| formula | system | method | remark | result |
|---|---|---|---|---|
| the Σ5 (310)[001] symmetric tilt grain boundary in bcc Nb | - | LAK + Landauer transport | the same calculation in r2SCAN missed its lab check | ASR (area-specific resistance) 0.557 fΩ m²; electron reflection coefficient R (mean) 51.4 %; conductance per area from the Landauer formula 0.9231 ×10¹⁵ S/m² |
| asymmetric 78.6° tilt grain boundary about [110], (0 0 1)/(-7 7 2) in bcc Mo | - | PBEsol + Landauer transport | the same calculation in r2SCAN missed its lab check | ASR (area-specific resistance) 0.904 fΩ m²; mean electron reflection probability for incidence from the (0 0 1) grain 53.9 %; mean electron reflection probability for incidence from the (-7 7 2) grain 52.1 %; conductance per area from the Landauer formula 0.5867 ×10¹⁵ S/m² |
| (21-34) twin boundary of HCP Re | - | PBEsol + Landauer transport | the same calculation in r2SCAN missed its lab check | ASR (area-specific resistance) 1.06 fΩ m²; electron reflection coefficient R (mean) 58.0 %; conductance per area from the Landauer formula 0.5480 ×10¹⁵ S/m² |
| F at 12.1 atoms per nm² sandwiched by CsCl-type NiAl(110) on either side | listed from the bottom up, close-packed rows parallel | r2SCAN + Landauer transport | this method missed its lab check on sharp joins of pure metals; an idealized interface; a lower structure may exist | ASR (area-specific resistance) 3.06 fΩ m²; electron reflection coefficient R (mean) 75.8 %; conductance per area from the Landauer formula 0.2481 ×10¹⁵ S/m² |
| the bcc Mo(110) / L12 Zr3Al(111) junction | listed from the bottom up, matched at 18:4 surface cells, strained by up to 2.3%, close-packed rows parallel | PBEsol + Landauer transport | the same calculation in r2SCAN missed its lab check on sharp joins of pure metals; an idealized interface | ASR (area-specific resistance) 1.76 fΩ m²; average probability that an electron coming from the lower Mo is reflected 73.0 %; R̄ for electrons incident from the upper Zr₃Al 38.4 %; conductance per area from the Landauer formula 0.3175 ×10¹⁵ S/m² |
| fcc-Ir(111)/C2/m-CuAl(010) interface | listed from the bottom up, matched at 21:2 surface cells, strained by up to 1.6%, each crystal's close-packed rows turned from the last one's by 3° | PBEsol+SOC + Landauer transport | the same calculation in r2SCAN missed its lab check on sharp joins of pure metals; an idealized interface | ASR (area-specific resistance) 1.35 fΩ m²; average probability that an electron coming from the lower Ir is reflected 77.0 %; R̄ for electrons incident from the upper CuAl 35.2 %; conductance per area from the Landauer formula 0.4165 ×10¹⁵ S/m² |
| bcc Mo(110) / Si-terminated fluorite CoSi2(111) junction | listed from the bottom up, matched at 15:8 surface cells, strained by up to 2.4%, each crystal's close-packed rows turned from the last one's by 5° | r2SCAN + Landauer transport | this method missed its lab check on sharp joins of pure metals; an idealized interface; a layer is distorted or partly rebuilt | ASR (area-specific resistance) 1.88 fΩ m²; average probability that an electron coming from the lower Mo is reflected 71.6 %; R̄ for electrons incident from the upper CoSi₂ 57.6 %; conductance per area from the Landauer formula 0.3430 ×10¹⁵ S/m² |
| O at 7.5 atoms per nm² sandwiched by MnP-type PtSi(010) on either side | listed from the bottom up, close-packed rows parallel | r2SCAN + Landauer transport | this method missed its lab check on sharp joins of pure metals; an idealized interface; a lower structure may exist | ASR (area-specific resistance) 4.16 fΩ m²; electron reflection coefficient R (mean) 64.1 %; conductance per area from the Landauer formula 0.1540 ×10¹⁵ S/m² |